DFT results

AlAs (F-43m, #216), uniaxial strain εzz, z ⊥ (110), εxx = εyy = εxy = 0 by r²SCAN → d(Al–As) of the most stretched bond at tensile strain ε = 15% 2.674 Å, d(Al–As) of the most stretched bond at tensile strain ε = 18% 2.724 Å, d(Al–As) of the most stretched bond at tensile strain ε = 21% 2.777 Å, d(Al–As) of the most stretched bond at tensile strain ε = 24% 2.832 Å, d(Al–As) of the most stretched bond at tensile strain ε = 27% 2.892 Å, d(Al–As) of the most stretched bond at tensile strain ε = 30% 2.949 Å